First-principles data

Formula & Symmetry & Method & Atomic volume [Å^3/atom] \\
\hline
Sr2Ca2MgCdP4 & Cm & PET-OMat-S (machine-learned potential) & 25.3 \\
MnFe$_{4}$Ni$_{5}$ & P4/m & MEAM (force field) & 11.5 \\
RbSiH3 & P21/m & PET-OMAD-S (machine-learned potential) & 17.0 \\
Zr$_{3}$Hf$_{3}$Ge$_{2}$P & P$\bar{6}$2m & mBEEF & 18.8 \\